Calculated properties

Calculations on one impact of a neutral 25 eV Ar atom on Si(100)-(2×1), with one Br on each dimer atom (incident along the normal, aimed at a point 0.1 Å from the middle of the widest gap between the top atoms, on a line that passes 1.90 Å from Si 1.2 Å below the top and 0.15 Å from Si 2.5 Å below the top, slab at 0 K) with r²SCAN molecular dynamics (remark: the slab is thin for this impact; one trajectory, not a mean) yield a greatest depth of the Ar (below the host's highest atom, negative above it) of 4.20 Å.
Calculations on one impact of a neutral 25 eV Ar atom on fluorinated monoclinic HfO2(-111) surface with 18.3 F atoms per nm² (incident along the normal, on a line that passes 1.88 Å from F 1.8 Å above the top and 1.18 Å from F 1.2 Å above the top, slab at 0 K) with r²SCAN molecular dynamics (remark: one trajectory, not a mean) yield a greatest depth of the Ar (below the host's highest atom, negative above it) of -0.73 Å, a closest approach of the projectile to any F atom of 1.72 Å, a closest approach of the projectile to any Hf atom of 2.25 Å and a closest approach of the projectile to any O atom of 2.71 Å.
Calculations on one impact of a neutral 35 eV Ar atom on clean (100) surface of TiN (incident along the normal, on a line that passes 1.08 Å from N at the top and 1.12 Å from Ti 0.2 Å below the top, slab at 0 K) with r²SCAN molecular dynamics (remark: one trajectory, not a mean) yield a greatest depth of the Ar (below the host's highest atom, negative above it) of -0.30 Å, a closest approach of the projectile to any N atom of 1.72 Å, a closest approach of the projectile to any Ti atom of 1.60 Å, a greatest recoil energy of any of the slab's Ti atoms of 10.11 eV and a greatest recoil energy of any of the slab's N atoms of 4.29 eV.